First-principles data

## freestanding ZrO₂ membrane with (001) faces and 6 cation layers, derived from the polar oIII polymorph (Pca2_1), polar axis c, 1×2 cell, with 2 × (OH⁻ added on the positive face and H⁺ added on the negative face), doped with 2 N for O and 1 O vacancy per 53 Å² cell, dopants in the outermost cation layer at the polarization's negative face
r²SCAN+rVV10 results
remark: not checked against measurements
nitrogen doping energy ΔE for film + NH₃ → doped film + H₂O: 2.016 eV per N

## free-standing HfO₂ slab (parent phase: monoclinic P21/c, orientation: (-111), cation layers: 6), bare, doped with 2 N for O and 1 O vacancy per 44 Å² cell, dopants in the second cation layer
one-shot HSE06 on r²SCAN+rVV10 orbitals and geometries results
remark: not checked against measurements
nitrogen doping energy ΔE for film + NH₃ → doped film + H₂O: 2.909 eV per N